DFT results

formula  symmetry  functional  lowest Γ-point phonon frequency excluding acoustic modes (imaginary reported as negative) [cm⁻¹]
Cs2MoOCl5  I4mm  MACE-MPA-0 (machine-learned potential)  21.04